Calculated properties

crystal & case & theory & remark & ⁷¹Ga C_Q [MHz] & EFG asymmetry parameter η \\
\hline
low-density amorphous structure of InGaZnO4 at 4.75 grams per cubic centimetre & Ga atom (bonded to 4 O; 3.72 Å from the defect) at interstitial H (charge -1; as a hydroxyl; nearest metals In at 2.7 Å, In at 2.8 Å, In at 2.8 Å, Ga at 2.8 Å and Ga at 2.9 Å) & DFT (r2SCAN) & such values missed their lab check; a learned potential made the glass; it may ionize in a larger cell; metals trap two of the electrons, and in HSE06 such forms are almost never as stable as charge +1; includes a lasting rearrangement of the glass & 15.8 & 0.89 \\